## C dangling bond (backed by three C, a C on a Si site of the top layer) with P in place of the C near the interface of SiO2 on the polar faces of 4H-SiC (model 4), 1.1 Å inside 4H-SiC from interface 1, SiO₂/4H-SiC on the (0001) Si face
r2SCAN meta-GGA results
remark: one site in one model; shallow levels aren't counted
stable charge state at the VBM of 4H-SiC: 1 e
stable charge state at the CBM of 4H-SiC: 0.00 e